Crystal & Symmetry & Case & Functional & Remark & Work function [eV] & measured \\
\hline
MnNi2Ge2 (001) surface & Cmcm, #63 & 4.8 Å film & PBE & doubtful & 4.7 & - \\
C16 Al2Cu (100) surface & - & 9.1 Å film & PBE & - & 4.1 & - \\
Ta (110) surface & Im-3m, #229 & 7.0 Å film & LDA & - & 5.0 & work function = 4.8 eV (single crystal, (110) face, linear temperature fit extrapolated to 0 K, thermionic emission) \\
MnReGe2 (001) surface & P2_1, #4 & 14.4 Å film & PBEsol & - & 4.6 & - \\